When the reaction Hf* + 4 F* + HI(g) → Hf vacancy + HfF3I(g) + HF(g) at a top Hf atom (originally bonded to 6 F) on HfF4(100) (1.52 nm² cell) is calculated with rev-vdW-DF2//r²SCAN+rVV10 (remark: r2SCAN+rVV10 missed its lab check on which materials etch), the net reaction energy per atom removed is 3.05 eV.
When a F atom occupying an O lattice site next to H at an interstitial site in alpha-quartz silica (charge +1, spin 1/2, about C1 symmetry, nucleus: F with 2 Si at 1.73 to 1.79 Å, part of the defect, 3.77 Å from the atom with the most spin) is calculated with HSE06 hybrid DFT (remark: this charge is never the stable one; in a test radical the isotropic part was over 25% off the all-electron value), the principal value of A(¹⁹F) with the smallest magnitude is 1.64 MHz, the principal value of A(¹⁹F) with the second-largest magnitude is 1.82 MHz, the principal fluorine-19 hyperfine coupling of greatest magnitude is 5.94 MHz and the core-electron contribution A_1c to the ¹⁹F Fermi contact term is 0.34 MHz.
When the bcc W(110)/S/bcc W(110) junction with 12.3 S atoms per nm² (listed from the bottom up, close-packed rows parallel) is calculated with PBEsol + Landauer transport (remark: the same calculation in r2SCAN missed its lab check on sharp joins of pure metals; an idealized interface), the RA is 30.4 fΩ m², the average probability of electron reflection is 96.4 % and the Landauer–Büttiker conductance per unit area is 0.03174 ×10¹⁵ S/m².
We ran PW6B95-D3(BJ)//ωB97X-D3(BJ) on the gas-phase reaction HfCl4 + Si(OOH)(OSiH3)3 → Hf(OOSi(OSiH3)3)Cl3 + HCl (second reactant: a molecular model of a hydroperoxide; surface modeled: silica) (remark: not checked against measurements; the new group bends back onto the metal, which a surface may not allow) and found that its ΔH of reaction at 298 K is -41.0 kJ/mol.
We ran r²SCAN+rVV10 on the reaction [C5H6O2]H* + HfCp(OMe)3 → [C5H6O2]Hf(C5H5)(OMe)2* + MeOH (HfCp(OMe)3 = (cyclopentadienyl)trimethoxohafnium) at a full inhibitor layer of acetylacetone (enol) (bound by Hacac → C5H7O2* + ½ H2; 2.5 per nm²) on clean Ru(0001) (1.57 nm² cell) (remark: not checked against measurements) and found that its E_TS − E(separated reactants) is 0.13 eV, its activation energy E_a referenced to the adsorbed state is 1.03 eV, its energy change of reaction from isolated reactants to adsorbed products is -0.60 eV and its reaction energy between isolated reactants and isolated products is -0.20 eV.
When EtSH adsorbed on hydroxylated α-Al2O3(0001), with 15.3 bridging OH per nm² (coverage 0.73 per nm², intact) is calculated with HSE06-D3//r²SCAN+rVV10 (remark: not checked against measurements), the E_ad (negative values indicate attraction to the surface) is -0.66 eV.
We ran harmonic transition-state theory on optB88-vdW//rev-vdW-DF2 on the surface reaction HCOOH_ads → HCO_ads + OH_ads on Mo(110) with a F precoverage of 7.1 × 10¹⁴ atoms/cm² (1.12 nm² cell) (remark: the same calculation in rev-vdW-DF2 missed its lab check on clean surfaces' barriers; the barrier may be too high, as the path starts above the reactants' lowest state; the layer rearranges into a higher form than its reference, and a lower one may exist; any barrier to entering the layer is left out) and found that its log10 γ (reaction probability per gas-phase collision with the surface, no blocking by the layer, 300 °C) is 0.0.
When the reaction PH2(tBu) → PH(tBu)* + H* (opening one of the surface's Si-Si bonds; PH2(tBu) = (tert-butyl)phosphine) on Si(100)-2×1:H, with a single H on every dimer atom (1.18 nm² cell) is calculated with rev-vdW-DF2//r²SCAN+rVV10 (remark: r2SCAN+rVV10 missed its lab check on barriers), the activation energy E_a referenced to the adsorbed state is 1.07 eV and the E_TS − E(separated reactants) is 0.74 eV.
We ran PBE0-D3(BJ)//ωB97X-D3(BJ) on the gas-phase reaction e + GaF₂Cl → GaF₂ + Cl⁺ + 2e (remark: not checked against measurements) and found that its reaction threshold energy from thermochemistry at 0 K is 17.02 eV.
We ran HSE06 on r²SCAN geometries on a Ga atom (bonded to 4 O; to 5 O without the defect; 2.41 Å from the defect) at interstitial H (charge -1; as a hydroxyl; nearest metals Zn at 2.4 Å, Ga at 2.4 Å, Zn at 2.5 Å, In at 2.7 Å and In at 2.8 Å) in glassy InGaZnO₄ (remark: such values missed their lab check; a learned potential made the glass; metals trap two of the electrons, and in HSE06 such forms are almost never as stable as charge +1) and found that its quadrupole interaction constant C_Q of the ⁷¹Ga nucleus is -13.6 MHz.
When TlPd₃H in #221 (r2SCAN structure) is calculated with LAK, the Fermi velocity averaged over the Fermi surface is 7.62 ×10⁵ m/s.
We ran r²SCAN-D4//ωB97X-D3(BJ) on the gas-phase dissociative ionization e⁻ + TaClBr2 → TaClBr + Br⁺ + 2 e⁻ (remark: not checked against measurements; a ground state's spin is unsure) and found that its reaction threshold energy from thermochemistry at 0 K is 15.98 eV.